Simulation summary

orthorhombic silicon carbodiimide nitride (space group Aea2, no. 41), C-site Cr (Cr_C)
functional: HSE
nearest-neighbor Cr-N distance (charge state -1): 1.68 Å
Cr off-site displacement, q = -1: 0.84 Å
nearest-neighbor Cr-N distance (charge state -2): 1.69 Å
Cr off-site displacement, q = -2: 1.15 Å
nearest-neighbor Cr-N distance (charge state -4): 1.74 Å
Cr off-site displacement, q = -4: 1.27 Å